trigonal CaO<sub>6</sub>TeZr (space group P312, #149) was studied in HSE06, where its formation energy equals -2.44 eV per atom.

rhombohedral LaYO<sub>3</sub> (lanthanum yttrium oxide) (space group R-3, #148) (R-3 ordering, 56% unlike pairs) was studied in SevenNet-l3i5+D3(BJ) (machine-learned potential), where its formation energy equals -3.53 eV per atom.

monoclinic GeLi<sub>2</sub>Se<sub>3</sub> (space group Cm, #8) was studied in r2SCAN, where its formation energy equals -0.78 eV per atom.

Within r2SCAN, cubic Ba<sub>2</sub>O<sub>7</sub>Os<sub>2</sub> (space group Fd-3m, #227) (remark: doubtful) is found to have a formation energy of -1.73 eV per atom.

Within TPSS, orthorhombic As<sub>4</sub>BIn<sub>4</sub>P (space group Imm2, #44) (remark: doubtful: it includes the strain energy of another functional's geometry) is found to have a formation energy of -0.01 eV per atom.

Within r2SCAN, monoclinic Cr<sub>3</sub>Ge<sub>5</sub>Se<sub>2</sub>Te<sub>6</sub> (space group Cm, #8) (remark: doubtful: it includes the strain energy of another functional's geometry) is found to have a formation energy of -0.15 eV per atom.

Experimentally, SnSe (Pnma) has a formation enthalpy of -88.6 kJ/mol. tetragonal SnSe (tin monoselenide) (space group I4/mmm, #139) was studied in TM, where its formation energy equals -0.42 eV per atom.

Within r2SCAN+rVV10, monoclinic B<sub>3</sub>GaN<sub>2</sub>Sb<sub>2</sub> (space group Pm, #6) is found to have a formation energy of 0.25 eV per atom.

tetragonal La<sub>6</sub>O<sub>2</sub>Sn<sub>3</sub> (space group I4/mmm, #139) was studied in r2SCAN, where its formation energy equals -1.74 eV per atom.

trigonal Cd<sub>5</sub>MgS<sub>3</sub>Se<sub>3</sub> (space group P3m1, #156) was studied in r2SCAN+D3(BJ), where its formation energy equals -0.90 eV per atom.

Within vdW-DF-cx, tetragonal Li<sub>2</sub>Pd<sub>5</sub>Sb (space group I4/mmm, #139) (remark: doubtful: it includes the strain energy of another functional's geometry) is found to have a formation energy of -0.37 eV per atom.

triclinic B<sub>4</sub>Cu<sub>4</sub>SSe<sub>6</sub>Te (space group P1, #1) was studied in r2SCAN, where its formation energy equals -0.17 eV per atom.

SbSeO (space group I4/mmm) was studied in MACE-MPA-0 (machine-learned potential), where its formation energy equals -0.77 eV per atom.

Within r2SCAN, tetragonal Ge<sub>2</sub>Nb<sub>5</sub>Ru (space group P-4m2, #115) is found to have a formation energy of -0.42 eV per atom.

Within r2SCAN, orthorhombic Ba<sub>3</sub>O<sub>5</sub>Zn<sub>2</sub> (space group Immm, #71) is found to have a formation energy of -2.26 eV per atom.

Within r2SCAN, Nb4Fe4Ru4Al3Ga (space group P-43m) is found to have a formation energy of -0.44 eV per atom.

hexagonal LaNi<sub>2</sub>Ru<sub>3</sub> (space group P6/mmm, #191) was studied in RPA@r2SCAN, where its formation energy equals 0.01 eV per atom.

Within r2SCAN, tetragonal F<sub>7</sub>K<sub>3</sub>Zn<sub>2</sub> (space group I4/mmm, #139) is found to have a formation energy of -2.87 eV per atom.

Within HSE06, rhombohedral BaLi<sub>4</sub>Sb<sub>2</sub> (space group R-3m, #166) is found to have a formation energy of -0.90 eV per atom.

trigonal CdHg<sub>2</sub>SeTe<sub>2</sub> (space group P3m1, #156) was studied in r2SCAN, where its formation energy equals -0.35 eV per atom.

Within r2SCAN+rVV10, orthorhombic Cu<sub>7</sub>Ni<sub>2</sub>Sn<sub>3</sub> (space group Imm2, #44) is found to have a formation energy of -0.01 eV per atom.

Within PET-OMAD-S (machine-learned potential), rhombohedral Cu<sub>2</sub>GaPd<sub>4</sub>Y (space group R-3m, #166) is found to have a formation energy of -0.54 eV per atom.

Within rev-vdW-DF2, monoclinic Pd<sub>2</sub>S<sub>6</sub>Sn (space group C2/m, #12) is found to have a formation energy of -0.40 eV per atom.

3R-copper scandium oxide was studied in SevenNet-l3i5+D3(BJ) (machine-learned potential), where its formation energy equals -2.38 eV per atom.

monoclinic AlHgInSe<sub>2</sub>Te<sub>2</sub> (space group C2, #5) was studied in r2SCAN, where its formation energy equals -0.57 eV per atom.

Ca2Rh (space group I4/mmm) was studied in OFR2 (remark: doubtful: it includes the strain energy of another functional's geometry), where its formation energy equals -0.24 eV per atom.

tetragonal NOV<sub>4</sub> (space group I4<sub>1</sub>md, #109) was studied in PBEsol, where its formation energy equals -1.17 eV per atom.

Within SevenNet-l3i5 (machine-learned potential), tetragonal FHMg (space group P4/nmm, #129) is found to have a formation energy of -1.76 eV per atom.

cubic CsPbBr3 (space group Pm-3m) was studied in r2SCAN, where its formation energy equals -1.60 eV per atom.

Within AM05, orthorhombic Al<sub>2</sub>FeMn<sub>3</sub>Zn<sub>2</sub> (space group Fmmm, #69) (remark: doubtful: it includes the strain energy of another functional's geometry) is found to have a formation energy of -0.09 eV per atom.

monoclinic LiVS<sub>2</sub> (lithium vanadium disulfide) (space group C2/m, #12) was studied in PET-OMat-S (machine-learned potential), where its formation energy equals -1.10 eV per atom.

Experimentally, Ba2O6SrU (perovskite type) has a formation enthalpy of -3257.3 kJ/mol, or -3.376 eV/atom (298.15 K, solution calorimetry). cubic Ba<sub>2</sub>O<sub>6</sub>SrU (space group Fm-3m, #225) was studied in PBEsol, where its formation energy equals -3.06 eV per atom.